Task: estimate the r2SCAN ΔSCF result for a Pt atom (bonded to 1 O at 2.12 Å and 9 Pt at 2.74 to 2.86 Å; in the electrode's outer plane) in a stack of monoclinic HfO2(010) between Pt(111) electrodes (remark: atoms' shifts narrowly missed their lab check; one small model of the interface).
Answer: Pt 4f chemical shift from the mean binding energy in the electrode interior 0.39 eV